First-principles data

Compound; System; Method; Remark; Energy difference from the wurtzite film, E − E_film(wurtzite) [meV per formula unit]
h-BN-like Al₀.₇₅Sc₀.₂₅N with 6.25% Hf and 2.08% compensating vacancies on the cation sublattice, constrained to be planar; Al₃₂Sc₁₂Hf₃N₄₈ SQS supercell, one configuration, coherent with wurtzite (0001) at -1% biaxial strain; r2SCAN+rVV10; not checked against measurements; 254.5
layered hexagonal AlN doped with 8.33 cat% Y, held flat; Al₄₄Y₄N₄₈ SQS supercell, one configuration, coherent with wurtzite (0001) at +2% biaxial strain; DFT-PBEsol; not checked against measurements; 232.4
AlN:Ca,Zr (16.7 and 16.7 cat%, respectively), layered hexagonal structure with the layers fixed flat; Al₃₂Ca₈Zr₈N₄₈ SQS supercell, one configuration, coherent with wurtzite (0001) at -1% biaxial strain; DFT-r2SCAN; not checked against measurements; 371.6
GaN:Mg,Hf (16.7 and 16.7 cat%, respectively), layered hexagonal structure with the layers fixed flat; Ga₃₂Mg₈Hf₈N₄₈ SQS supercell, one configuration, coherent with wurtzite (0001) at -2% biaxial strain; HSE06 on r2SCAN+rVV10 geometries; not checked against measurements; 464.7